First-principles data

ordered Si0.5Ge0.5 [P1, triclinic] (under 5 GPa) was studied in DFT (PBE), where its lattice parameter a equals 5.660 Å, its b equals 5.827 Å, its unit-cell parameter c equals 5.827 Å, its density ρ equals 4.489 g cm⁻³, its average nearest-neighbor distance equals 2.374 Å and its minimum distance from Ge to its nearest neighbors equals 2.402 Å.

Hf2Rh3Zn3 [P4mm] (+1.5% biaxial strain in the (001) plane) was studied in DFT (PBE), where its lattice parameter a equals 4.037 Å, its unit-cell parameter c equals 7.916 Å, its density ρ equals 11.10 g cm⁻³, its average nearest-neighbor distance equals 2.743 Å, its minimum distance from Rh to its nearest neighbors equals 2.674 Å and its longest Rh bond length in the first coordination shell equals 2.856 Å.

Ga2AlAs3 [P-4m2] (+4.5% biaxial strain in the (110) plane) was studied in DFT (PBEsol), where its lattice parameter a equals 4.029 Å, its unit-cell parameter c equals 17.80 Å, its density ρ equals 4.513 g cm⁻³, its average nearest-neighbor distance equals 2.501 Å, its minimum distance from Al to its nearest neighbors equals 2.498 Å and its longest Al bond length in the first coordination shell equals 2.499 Å.

In3Ag7 [P3m1, trigonal] (-1.6% [0001] uniaxial strain) was studied in DFT (PBE) (remark: doubtful: the k-mesh, or the interpolation on it, may be too coarse), where its lattice parameter a equals 3.071 Å, its unit-cell parameter c equals 24.74 Å, its density ρ equals 9.038 g cm⁻³, its average nearest-neighbor distance equals 2.949 Å, its minimum distance from In to its nearest neighbors equals 3.016 Å and its longest In bond length in the first coordination shell equals 3.701 Å.

Within DFT (PBE), rock-salt LaTe [Fm-3m] is found to have a lattice parameter a of 6.480 Å, a density ρ of 6.505 g cm⁻³ and an average nearest-neighbor distance of 3.240 Å. Experiment gives it a = 6.429 Å (NaCl type) and a density of 6.68 g/cm³ (cubic, theoretical density).

ordered Mg0.25Zn0.75O [Pmm2, orthorhombic] (-1% biaxial strain parallel to (001)) was studied in DFT (PBEsol), where its lattice parameter a equals 3.203 Å, its b equals 6.387 Å, its unit-cell parameter c equals 4.609 Å, its density ρ equals 5.009 g cm⁻³, its average nearest-neighbor distance equals 1.967 Å and its minimum distance from O to its nearest neighbors equals 1.957 Å.

SnBiSbTe4 [I-4m2] was studied in DFT (PBE), where its lattice parameter a equals 6.274 Å, its unit-cell parameter c equals 12.42 Å, its density ρ equals 6.521 g cm⁻³ and its average nearest-neighbor distance equals 3.100 Å.

Within DFT (PBEsol), AlInPAs [Pmm2, orthorhombic] (-3% biaxial strain parallel to (001)) is found to have a lattice parameter a of 3.946 Å, a b of 3.972 Å, a unit-cell parameter c of 5.956 Å, a density ρ of 4.406 g cm⁻³, an average nearest-neighbor distance of 2.427 Å and a minimum distance from P to its nearest neighbors of 2.375 Å.

Within DFT (PBE), CrB-type YSi [Cmcm, orthorhombic] (-2.4% biaxial strain parallel to (100)) is found to have a lattice parameter a of 4.348 Å, a b of 10.30 Å, a unit-cell parameter c of 3.745 Å, a density ρ of 4.631 g cm⁻³, an average nearest-neighbor distance of 2.684 Å and a minimum distance from Si to its nearest neighbors of 2.454 Å. Measurements on YSi (Cmcm) find a = 4.25, c = 3.83 Å (on the paper's own axes). Measurements on unstrained YSi (Cmcm) find a density of 4.53 g/cm³ (X-ray).

Within DFT (PBE), Ru2ScKO6 [Amm2, orthorhombic] is found to have a lattice parameter a of 7.668 Å, a b of 5.537 Å, a unit-cell parameter c of 5.752 Å, a density ρ of 5.197 g cm⁻³ and an average nearest-neighbor distance of 2.038 Å.

AlKSTe [Pmm2, orthorhombic] (under 4.5 GPa) was studied in DFT (r2SCAN), where its lattice parameter a equals 3.752 Å, its b equals 4.047 Å, its unit-cell parameter c equals 7.595 Å, its density ρ equals 3.250 g cm⁻³, its average nearest-neighbor distance equals 2.510 Å and its minimum distance from K to its nearest neighbors equals 2.939 Å.

Within DFT (PBE), Pb3Sn2Se2Te3 [I4mm] is found to have a lattice parameter a of 4.506 Å, a unit-cell parameter c of 32.16 Å, a density ρ of 7.117 g cm⁻³, an average nearest-neighbor distance of 3.033 Å, a minimum distance from Sn to its nearest neighbors of 3.040 Å and a longest Sn bond length in the first coordination shell of 3.374 Å.